First-principles data

When an O atom (neighbours Ga at 1.91 Å (which has 3 O), Zn at 1.99 Å (4 O), Zn at 2.06 Å (5 O), Zn at 2.12 Å (5 O); 2.01 Å from the defect) at an O vacancy (charge +1; the missing O was bonded to 2 In and 1 Ga; nearest metals Ga at 1.3 Å, In at 2.3 Å, In at 3.0 Å, Zn at 3.1 Å and Zn at 3.6 Å) in a-InGaZnO$_4$ (cooling rate 270 K/ps) is calculated with LAK on r²SCAN geometries (remark: a learned potential made the glass; it may ionize in a larger cell; this form is never the stable one in HSE06), the N$_s$↑ − N$_s$↓ in the atom's PAW sphere is 0.008 electrons and the p contribution to the atom's net spin in its projector augmented-wave (PAW) sphere is 0.066 electrons.